When CaPd5 [P6/mmm, hexagonal] is calculated with r2SCAN, the E_form is -0.37 eV atom⁻¹.
When Ba3Ru2O7 [I4/mmm, tetragonal] is calculated with r2SCAN+DMFT at 600 K, paramagnetic, the largest instantaneous local magnetic moment along one axis from DMFT is 1.81 μB, the largest long-lived local moment along one axis in paramagnetic DMFT is 1.16 μB and the paramagnetic DFT+DMFT gap is 0.0 eV.
We ran r2SCAN+rVV10 on AlSbO3 [R-3, rhombohedral] and found that its compression modulus is 49 GPa.
We ran r2SCAN on a LaNi4Si(201) slab [Cmmm, orthorhombic] (no spin) and found that its E_vac − E_F is 3.73 eV.
When elpasolite Rb2KGaF6 [Fm-3m, cubic] is calculated with HSE06, the computed E_g^dir is 8.46 eV.
When YSb3S6 [P21/m, monoclinic] (start: HSE06) is calculated with derived from G0W0@HSE06, the band gap increase from HSE06 to G0W0 is 0.23 eV.
We ran r2SCAN on an ordered CuAlTe0.5S1.5(11-1) slab [C2, monoclinic] and found that its surface energy is 0.49 J/m².
We ran r2SCAN on SrZr(PO4)2 [P-1] and found that its magnetization M is 0.00 μB per atom.
We ran r2SCAN on SrS2 [I4/mcm] and found that its magnetization M is 0.00 μB per atom.
When the (001) surface of Sr4Zr3O10 [I4/mmm] is calculated with r2SCAN, the surface energy is 0.89 J/m².
When Ti3Ta2C4 [P-3m1, trigonal] is calculated with r2SCAN, the V/N is 11.4 Å^3/atom.
We ran r2SCAN on W2Fe3Si [P63/mmc, hexagonal] and found that its computed band-gap energy is 0.00 eV.
We ran r2SCAN+rVV10 on AgCdAlTe3 [Cm, monoclinic] and found that its compression modulus is 47 GPa.
We ran AFQMC on cohesion (against r2SCAN) on Li2CdO2 [P-3m1, trigonal] and found that its change in cohesive energy on going from DFT to auxiliary-field QMC is 0.04 eV atom⁻¹.
We ran G0W0@r2SCAN (with r2SCAN's spin-orbit coupling added) on ZnBeTe2 [I-42d, tetragonal] and found that its minimum vertical band gap from one-shot GW with spin-orbit coupling is 2.95 eV and its computed energy of the minimum direct gap above E_g in G₀W₀ with SO coupling is 0.06 eV.
We ran r2SCAN+U on BaTi5O11 [P21/c] and found that its compression modulus is 141 GPa.